DFT results

Calculations on NiPb3P4 (I-42m) (-1% biaxial strain in the (100) plane) with DFT (LDA) yield a density of states within about 0.2 eV of the Fermi level of 0.177 states/eV per atom, an energy relative to the unstrained cell of 1.217 meV/atom and a mean in-plane stress, positive in tension of -0.852 GPa.